Simulation summary

formula & space group & case & functional & remark & on-site magnetic moment of Fe in the +1 charge state, integrated over the PAW sphere [μ_B] & on-site magnetic moment of Fe in the 0 charge state, integrated over the PAW sphere [μ_B] & on-site magnetic moment of Fe in the -1 charge state, integrated over the PAW sphere [μ_B] & on-site magnetic moment of Fe in the -2 charge state, integrated over the PAW sphere [μ_B] \\
\hline
HfZrO4 & P-1 & Fe on Zr's site, an ordered alloy & DFT-r2SCAN & this charge state isn't settled & 2.65 & 3.44 & 4.11 & 3.65 \\